DFT results

Calculations on MgCa4Sr in P4/mmm with PET-MAD-S 1.6 (machine-learned potential) yield an elastic constant C44 of 17.39 GPa, a Poisson's ratio (Hill average) of 0.237, a longitudinal speed of sound in a polycrystal of 4.187 km/s, a transverse speed of sound in a polycrystal of 2.459 km/s and an elastic Debye temperature of 234.4 K.
With rigid-ion Morse (force field), we obtain for SrBa2Si3O9 in R-3m an elastic constant C44 of 48.25 GPa, a highest zone-centre vibration of the computed cell of 930.9 cm⁻¹, an energy of mixing from BaSiO3 and SrSiO3 in the R-3m structure of 8.059 meV/atom, a Poisson's ratio (Hill average) of 0.298, a longitudinal speed of sound in a polycrystal of 6.510 km/s and a transverse speed of sound in a polycrystal of 3.492 km/s.
Calculations on InSbTe2 in R3m with PBEsol yield an elastic constant C44 of 24.21 GPa, a Poisson's ratio (Hill average) of 0.292, a longitudinal speed of sound in a polycrystal of 2.937 km/s, a transverse speed of sound in a polycrystal of 1.591 km/s and an elastic Debye temperature of 167.9 K.
With SevenNet-l3i5 (machine-learned potential), we obtain for In5Te2Se2S in R3m an elastic constant C44 of 16.80 GPa, a Poisson's ratio (Hill average) of 0.328, a longitudinal speed of sound in a polycrystal of 2.932 km/s, a transverse speed of sound in a polycrystal of 1.482 km/s and an elastic Debye temperature of 163.5 K.
With MACE-MPA-0 (machine-learned potential), we obtain for In3PtPd2Ti3 in P-62m an elastic constant C44 of 38.48 GPa, a highest zone-centre vibration of the computed cell of 207.2 cm⁻¹, a Poisson's ratio (Hill average) of 0.362, a longitudinal speed of sound in a polycrystal of 4.209 km/s, a transverse speed of sound in a polycrystal of 1.958 km/s and an elastic Debye temperature of 251.0 K.
With SevenNet-0 (machine-learned potential), we obtain for CuTi6Se2 in P-62m an elastic constant C44 of 33.00 GPa, a highest zone-centre vibration of the computed cell of 223.0 cm⁻¹, a Poisson's ratio (Hill average) of 0.391, a longitudinal speed of sound in a polycrystal of 4.693 km/s, a transverse speed of sound in a polycrystal of 1.984 km/s and an elastic Debye temperature of 265.0 K.
With HSE06, we obtain for α-RbN3 an elastic constant C44 of 7.63 GPa, a Poisson's ratio (Hill average) of 0.270, a longitudinal speed of sound in a polycrystal of 3.373 km/s, a transverse speed of sound in a polycrystal of 1.893 km/s and an elastic Debye temperature of 233.8 K.
Calculations on FeMgRb2H6 in P-3m1 with HSE06 yield an elastic constant C44 of 6.99 GPa, a Poisson's ratio (Hill average) of 0.242, a longitudinal speed of sound in a polycrystal of 3.834 km/s, a transverse speed of sound in a polycrystal of 2.238 km/s and an elastic Debye temperature of 299.7 K.
Calculations on GaZn2Sc in P4/mmm with MACE-MPA-0 (machine-learned potential) yield an elastic constant C44 of 59.71 GPa and a Poisson's ratio (Hill average) of 0.256.
With PET-OMat-S (machine-learned potential), we obtain for In5AgAu3 in I-4m2 an elastic constant C44 of 11.76 GPa, a Poisson's ratio (Hill average) of 0.385, a longitudinal speed of sound in a polycrystal of 2.708 km/s, a transverse speed of sound in a polycrystal of 1.173 km/s and an elastic Debye temperature of 136.6 K.
Calculations on Pd3V2 in I4/mmm with MACE-MPA-0 (machine-learned potential) yield an elastic constant C44 of 82.98 GPa, a Poisson's ratio (Hill average) of 0.318, a longitudinal speed of sound in a polycrystal of 5.062 km/s, a transverse speed of sound in a polycrystal of 2.615 km/s and an elastic Debye temperature of 356.9 K.
With MACE-MPA-0 (machine-learned potential), we obtain for Mo3Si5C8 in R3m an elastic constant C44 of 80.31 GPa and a Poisson's ratio (Hill average) of 0.266.